{"compound": "monoclinic Cu3K2Br5", "space_group": "C2/m", "method": "TPSS", "remark": "doubtful: it includes the strain energy of another functional's geometry", "ΔEf [eV/atom]": -0.82}